Calculated properties

formula  system  functional  remark  result
amorphous In-Zn-O with In:Zn = 1:5  Zn atom (with a share of the trapped electrons; neighbours O at 1.98, 2.08 and 2.16 Å; nearest metal Zn at 2.58 Å; 1.58 Å from the defect) at an O vacancy with one H 2.2 Å away (charge -1; as H on metal; the missing O was bonded to 4 Zn; the metals nearest to the vacant site are Zn at 1.6 Å, Zn at 1.6 Å, Zn at 1.9 Å, Zn at 2.3 Å and Zn at 3.4 Å)  LAK on r2SCAN geometries  such values missed their lab check; a learned potential made the glass; it may ionize in a larger cell; metals trap two of the electrons, and in HSE06 such forms are almost never as stable as charge +1  C_Q (e²qQ/h) of ⁶⁷Zn -18.5 MHz; electric-field-gradient (EFG) asymmetry η 0.45
amorphous Ga-Zn-O with Ga:Zn = 1:5  Zn atom (bonded to 4 O; 2.67 Å from the defect) at interstitial H (charge +1; as a hydroxyl; nearest metals Zn at 2.6 Å, Zn at 2.6 Å, Zn at 2.7 Å, Zn at 3.1 Å and Ga at 3.4 Å)  HSE06 on r2SCAN geometries  such values missed their lab check; a learned potential made the glass; includes a lasting rearrangement of the glass  C_Q (e²qQ/h) of ⁶⁷Zn 24.9 MHz
amorphous In-Zn-O with In:Zn = 1:3  Zn atom (bonded to 4 O; to 5 O without the defect; 2.14 Å from the defect) at an O vacancy holding one H (charge -1; as H on metal; the missing O was bonded to 1 In and 3 Zn; nearest metals Zn at 1.3 Å, In at 2.0 Å, Zn at 2.1 Å, Zn at 2.3 Å and Zn at 3.1 Å)  LAK on r2SCAN geometries  such values missed their lab check; a learned potential made the glass; it may ionize in a larger cell; metals trap two of the electrons, and in HSE06 such forms are almost never as stable as charge +1; the sign means little, as η is near 1  C_Q (e²qQ/h) of ⁶⁷Zn 9.3 MHz
amorphous In-Zn-O with In:Zn = 1:2  Zn atom (bonded to 4 O at 1.94 to 2.15 Å), quenched structure 4, no defects  LAK on r2SCAN geometries  such values missed their lab check; a learned potential made the glass  C_Q (e²qQ/h) of ⁶⁷Zn -26.7 MHz